DFT results

Task: estimate the transition-state theory on ωB97M-V//r²SCAN+rVV10 result for the reaction O-[C4H12NSi]* + Hf(MeCp)2Me(OMe) → O-Hf(MeCp)2(OMe)* + [C4H12NSi]Me (Hf(MeCp)2Me(OMe) = methoxo(methyl)bis(methylcyclopentadienyl)hafnium) at a full inhibitor layer of bis(dimethylamino)dimethylsilane (bound by SiMe2(NMe2)2 + H* → SiC4H12N* + C2H7N; 2.1 per nm²) on amorphous SiO2 with 4.1 OH/nm² (lateral cell area 1.45 nm², under 10 Pa of gas) (remark: not checked against measurements; a higher saddle may lie on the way; an unconfirmed saddle; one patch of a glass that a learned potential made; the slab has a lower form; with estimated vibrations).
Answer: log10 of the rate constant from the adsorbed state in s⁻¹ at 250 °C -14.2

Task: estimate the transition-state theory on ωB97M-V//r²SCAN+rVV10 result for the reaction [C5H7O2]* + MoO2Cl2 → Cl* + [C5H7O2]MoO2Cl at a full inhibitor layer of acetylacetone (enol) (bound by Hacac + NH2* → C5H7O2* + NH3; 3.4 per nm²), less one molecule per cell, on amorphous Si3N4 with 4.3 NH2 and 4.3 NH per nm² (1.16 nm² cell, gas at 10 Pa) (remark: not checked against measurements; its edge-sharing tetrahedra may be unusually reactive; one patch of a glass that a learned potential made; the slab has a lower form; with estimated vibrations).
Answer: log10 of the rate constant from the adsorbed state in s⁻¹ at 400 °C -7.5